Within r²SCAN+U, tetragonal CoZnO2 [#115] is found to have a spin-spiral stabilization energy relative to the most stable collinear configuration of 0.0 meV per magnetic atom, a share of the cost of twisting the spins removed by exchange frustration of 15 %, a canting angle from collinear alignment of the spin spiral's closest spins that rotate relative to each other of 0.00 ° and a magnitude of the spin-spiral wave vector q of 0 ° per nm.
monoclinic FeMnCu2Y4O10 [#6] was studied in r²SCAN+U, where its spin-spiral stabilization energy relative to the most stable collinear configuration equals 1.7 meV per magnetic atom, its magnitude of the spin-spiral wave vector q equals 376 ° per nm, its real-space periodicity of the spiral magnetic order equals 10 Å and its canting angle from collinear alignment of the spin spiral's closest spins that rotate relative to each other equals 66 °.
Within r²SCAN+U+rVV10, triclinic CuFeO3H2F [#1] is found to have a spin-spiral stabilization energy relative to the most stable collinear configuration of 2.8 meV per magnetic atom, a magnitude of the spin-spiral wave vector q of 308 ° per nm, a real-space periodicity of the spiral magnetic order of 12 Å and a canting angle from collinear alignment of the spin spiral's closest spins that rotate relative to each other of 86 °.
Within r²SCAN, rhombohedral IrMgBa2O6 [#166] is found to have a spin-spiral stabilization energy relative to the most stable collinear configuration of 1.5 meV per magnetic atom, a magnitude of the spin-spiral wave vector q of 244 ° per nm, a real-space periodicity of the spiral magnetic order of 15 Å and a canting angle from collinear alignment of the spin spiral's closest spins that rotate relative to each other of 70 °.
LuMnSi [Pnma] was studied in r²SCAN, where its spin-spiral stabilization energy relative to the most stable collinear configuration equals 0.0 meV per magnetic atom, its magnitude of the spin-spiral wave vector q equals 0 ° per nm and its canting angle from collinear alignment of the spin spiral's closest spins that rotate relative to each other equals 0.00 °.
Mn3Co [Cmcm] was studied in r²SCAN, where its spin-spiral stabilization energy relative to the most stable collinear configuration equals 0.0 meV per magnetic atom, its share of the cost of twisting the spins removed by exchange frustration equals 30 %, its canting angle from collinear alignment of the spin spiral's closest spins that rotate relative to each other equals 0.00 ° and its magnitude of the spin-spiral wave vector q equals 0 ° per nm.
MnNi4 [I4/m] was studied in r²SCAN, where its spin-spiral stabilization energy relative to the most stable collinear configuration equals 0.0 meV per magnetic atom, its share of the cost of twisting the spins removed by exchange frustration equals 15 %, its canting angle from collinear alignment of the spin spiral's closest spins that rotate relative to each other equals 0.00 ° and its magnitude of the spin-spiral wave vector q equals 0 ° per nm.
Within r²SCAN+U, orthorhombic Fe2NiO4 [#74] is found to have a spin-spiral stabilization energy relative to the most stable collinear configuration of 4.9 meV per magnetic atom, a magnitude of the spin-spiral wave vector q of 170 ° per nm and a real-space periodicity of the spiral magnetic order of 21 Å.
trigonal Zn7Mn2Mg3K3P9 [#156] was studied in r²SCAN, where its spin-spiral stabilization energy relative to the most stable collinear configuration equals 3.5 meV per magnetic atom.
Within r²SCAN, orthorhombic Al2Fe3B2 [#65] is found to have a spin-spiral stabilization energy relative to the most stable collinear configuration of 0.0 meV per magnetic atom, a canting angle from collinear alignment of the spin spiral's closest spins that rotate relative to each other of 0.00 ° and a magnitude of the spin-spiral wave vector q of 0 ° per nm.
Mg7Mn5V4O16 [P-4m2] was studied in r²SCAN+U, where its spin-spiral stabilization energy relative to the most stable collinear configuration equals 2.6 meV per magnetic atom, its magnitude of the spin-spiral wave vector q equals 252 ° per nm, its real-space periodicity of the spiral magnetic order equals 14 Å and its canting angle from collinear alignment of the spin spiral's closest spins that rotate relative to each other equals 77 °.
rhombohedral CoFe6Ge [#166] was studied in r²SCAN, where its spin-spiral stabilization energy relative to the most stable collinear configuration equals 0.0 meV per magnetic atom, its share of the cost of twisting the spins removed by exchange frustration equals 20 %, its canting angle from collinear alignment of the spin spiral's closest spins that rotate relative to each other equals 0.00 ° and its magnitude of the spin-spiral wave vector q equals 0 ° per nm.